In3Cu5O4 (P2) was studied in DFT (PBE) (remark: doubtful), where its near-Fermi-level density of states (DOS, window half-width ≈ 0.4 eV) equals 0.185 states/eV per atom.

Within hybrid DFT (HSE06), Al3InP4 (P-43m) is found to have a computed smallest direct gap of 2.446 eV.